DFT results

Ba2BiCoO6 (space group I4/mmm); r2SCAN meta-GGA; formation energy from the elements -1.95 eV/atom
Bi3In3S8 (space group R-3m); r²SCAN+rVV10; formation energy from the elements -0.49 eV/atom
Gd2Ti1.5Sn0.5O7 (space group Fd-3m), random solid solution; r2SCAN meta-GGA; formation energy from the elements -3.39 eV/atom
Nb3Te0.25Pb0.75 (space group Pm-3n), random solid solution; r2SCAN meta-GGA; formation energy from the elements -0.06 eV/atom
Sr2CaMoO6 (space group Pmmn); r2SCAN meta-GGA; formation energy from the elements -2.87 eV/atom
Pb0.233La0.767Se (space group Fm-3m), random alloy; r²SCAN+rVV10; formation energy from the elements -1.85 eV/atom
1T-Ta2CS2 (space group P-3m1); r²SCAN+rVV10; formation energy from the elements -1.08 eV/atom
Ti6C5O (space group C2/m); r2SCAN meta-GGA; formation energy from the elements -1.34 eV/atom
LaInxSc1−xO3 (x = 0.375) (space group Pnma), random solid solution; r2SCAN meta-GGA; formation energy from the elements -3.44 eV/atom
CdxZn1−xGeP2 (x = 0.625) (space group I-42d), random solid solution; r2SCAN meta-GGA; formation energy from the elements -0.20 eV/atom
TiHfCu (space group I4/mmm), random solid solution; r2SCAN meta-GGA; formation energy from the elements -0.11 eV/atom
TlCd2InCl8 (space group C2/m); r²SCAN+rVV10; formation energy from the elements -1.34 eV/atom
Pb0.867Ag0.133Se (space group Fm-3m), random alloy; r²SCAN+rVV10; formation energy from the elements -0.56 eV/atom
ScPSe3 (space group R-3); r²SCAN+rVV10; formation energy from the elements -0.92 eV/atom
Sn2SeS3 (space group Pm); r²SCAN+rVV10; formation energy from the elements -0.49 eV/atom
Sr1.833Ba0.167Ti6O13 (space group C2/m), random alloy; r²SCAN+U; formation energy from the elements -3.33 eV/atom